Simulation summary

crystal; space group; method; result
Ti3AlN; Pm-3m; r2SCAN; "shear modulus of elasticity 30.1 GPa; Young's modulus 85.2 GPa; Poisson ratio 0.42; volumetric mass density 4.41 g/cm³; bulk modulus 174 GPa; universal anisotropy index A^U 3.4"
WCoP; Pnma; r2SCAN; "elastic stiffness C11 427 GPa; elastic stiffness C12 236 GPa; elastic stiffness C13 222 GPa; elastic stiffness C22 398 GPa; elastic stiffness C23 187 GPa; elastic stiffness C33 508 GPa"
Pd7SbAs2; I4/mmm; r2SCAN; "ħω_p 4.34 eV; Fermi velocity vF (rms) 4.90 ×10⁵ m/s; bulk resistivity × electron mean free path 13.5 ×10⁻¹⁶ Ω m²; min. plasma freq. 2.21 eV; largest principal value of ωp 5.08 eV; resistivity × MFP along the best axis 9.85 ×10⁻¹⁶ Ω m²"
Sc5SnBi4; I4/m; r2SCAN+rVV10; ρ × λ (worst axis) 34.8 ×10⁻¹⁶ Ω m²